First-principles data

Calculations on an O atom (bonded to 2 In and 1 Ga at 1.81 to 2.17 Å) in InGaZnO₄ (amorphous, low density, 5.53 g/cm³) (defect-free, quenched sample 6) with r²SCAN with semicore states (remark: such values missed their lab check; a learned potential made the glass) yield a ¹⁷O quadrupolar coupling constant C_Q of 4.88 MHz.